Simulation summary

Compound  Symmetry  Case  Functional  Remark  Result
PtCu2  -  (001) film, about 11 Å thick, with Fe for the outermost Cu  MS1  -  theoretical band gap 0.00 eV
Mg4Se3S  P-43m, No. 215  -  DFT-PBEsol  -  K0 50 GPa
PtAu4Cu5  P4/mmm  (110) surface, 7.9 Å film  r2SCAN+rVV10+SOC  doubtful  DOS near EF (about ±0.2 eV) 0.353 states/eV per atom
Ag3Cu4  Cm  (010) surface, 4.1 Å film  DFT-HSE06  doubtful: it includes the strain energy of another functional's geometry  surface formation energy 1.11 J/m2
MgCdHgS3  Imm2  (010) surface, 6.2 Å film  DFT-HSE06  -  theoretical minimum vertical band gap 2.486 eV
LuMn6Sn6  P6/mmm, No. 191  antimony-for-tin substitution (site 2 of 3), site fraction 1/18  DFT-PBEsol  -  DOS near EF (about ±0.4 eV) 0.557 states/eV per atom; DOS spin polarization near EF -9.23 %; total spin magnetic moment of the cell 37.3 μB; maximum spin magnetic moment on a single atom 2.261 μB
(010) PtNi3 surface  C2/m, No. 12  3.9 Å thick film  DFT-HSE06  doubtful: the cells may be in different spin or electronic states, so their differences needn't come from the stated change  DOS near EF (about ±0.2 eV) 0.230 states/eV per atom; DOS spin polarization near EF 13.08 %; maximum spin magnetic moment on a single atom 1.286 μB
Ca2Cu4Ga3Si  P-4m2  -  DFT-PBEsol  -  K0 84 GPa